[r2SCAN+rVV10] Tl2HgCd3Te5 (Pm): ρ = 7.03 g/cm^3, energy relative to the most stable decomposition products = 27 meV/atom, cohesive energy = 2.38 eV/atom
[DFT-r2SCAN] GeIrO₄ (I4₁md): mean atomic volume = 10.0 Å3/atom
[r2SCAN+rVV10] MgCd₃Te₄ (P-43m): ρ = 5.28 g/cm^3, energy relative to the most stable decomposition products = 2 meV/atom, cohesive energy = 2.62 eV/atom
[DFT-r2SCAN] Li₂PtO₂ (Immm): ρ = 7.66 g/cm^3, energy relative to the most stable decomposition products = 27 meV/atom, cohesive energy = 4.37 eV/atom
[DFT-r2SCAN] Sc₃B₄C (R-3m): formation energy per atom = -0.78 eV/atom
[r2SCAN+DMFT at 600 K] ruthenium dioxide (RuO₂) (P4₂/mnm), double counting: following, bands: r2scan, kelvin: 600: magnetic-ion PDOS normalized to the total DOS at the poorer DMFT gap edge (0 when the gap is absent or determined by a wide band) = 0.00 %
[r2SCAN+U] CrVO₃ (Ibca) (remark: the magnetic order is undecided): max. atomic moment = 2.46 μB, μ0M = 0.69 T, energy of the lowest non-ferromagnetic order relative to the ferromagnetic state = -1 meV per magnetic atom
[DFT-r2SCAN] BaLaSbO5 (Pna21): theoretical energy gap = 3.73 eV
[DFT-r2SCAN] ReFeNi₂ (P-1) (remark: the magnetic order is undecided): max. atomic moment = 3.02 μB, μ0M = 0.88 T, absolute spin polarisation at the Fermi level = 27 %, energy of the lowest non-ferromagnetic order relative to the ferromagnetic state = 0.0 meV per magnetic atom
[r2SCAN+U] CrRh₃O₆ (R3): max. atomic moment = 2.42 μB, μ0M = 0.34 T, energy of the lowest non-ferromagnetic order relative to the ferromagnetic state = 1 meV per magnetic atom
[DFT-r2SCAN] NaFe3Zr2O9 (P-3c1): max. atomic moment = 3.72 μB, μ0M = 0.00 T, energy of the lowest non-ferromagnetic order relative to the ferromagnetic state = -243 meV per magnetic atom
[r2SCAN+rVV10] AlHTe (P2₁): theoretical energy gap = 2.14 eV
[r2SCAN+rVV10] CuSnCl₃ (R-3c), (11-26)-oriented surface: E_surf = 0.25 J m⁻²
[r2SCAN+U+rVV10] MnFe₃In₄O₁₂ (Pmma): shear modulus G = 74 GPa, Young's modulus (Y) = 197 GPa
[DFT-r2SCAN] Sc3Ga5O12 (Ia-3d): mean atomic volume = 10.7 Å3/atom
[r2SCAN+U] Fe21Ti9O40 (P1): ρ = 4.77 g/cm^3, energy relative to the most stable decomposition products = 10 meV/atom